Simulation summary

According to rev-vdW-DF2, CF2CO on Ir(211) (remark: this method missed its lab check on binding energies) has a ΔG_ads (harmonic approximation, 200 °C, 10 Pa) of -1.93 eV, a ΔG_ads (harmonic approximation, 300 °C, 10 Pa) of -1.63 eV and a ΔG_ads (harmonic approximation, 400 °C, 10 Pa) of -1.32 eV.
According to ωB97X-D3(BJ), gaseous AlHFCl (name: chlorofluorohydridoaluminium) has an Al–H distance of 1.558 angstrom, an Al–F distance of 1.646 angstrom, an Al–Cl distance of 2.078 angstrom, a θ(Cl–Al–F) of 118 °, a θ(Cl–Al–H) of 122 ° and a θ(F–Al–H) of 120 °.
At the r²SCAN level, an O atom (bonded to 1 Ga and 2 Zn; 2.75 Å from the defect) at interstitial H (charge +1; as a hydroxyl; nearest metals Zn at 2.6 Å, Ga at 2.6 Å, Zn at 2.7 Å, In at 2.8 Å and In at 3.2 Å) in non-crystalline InGaZnO4 formed by cooling at 3 kelvin per picosecond (remark: such values missed their lab check; a learned potential made the glass; includes a lasting rearrangement of the glass) shows a C_Q (e²qQ/h) of ¹⁷O of 5.17 MHz and a quadrupole asymmetry parameter η of 0.37.
At the r²SCAN level, Er-doped m-Hf0.5Zr0.5O2 (P21/c), 6.25 cat% Er, with 1.56% compensating O vacancies (Hf15Zr15Er2O63 SQS supercell, one configuration, matched to the polar phase's (111) plane at 0% biaxial strain, own lowest-energy orientation) (remark: not checked against measurements; the monoclinic phase is strongly distorted) shows a smallest pseudocubic lattice constant of 5.107 angstrom, an intermediate edge length of the pseudocubic cell of 5.204 angstrom and a longest pseudocubic axis of 5.409 angstrom.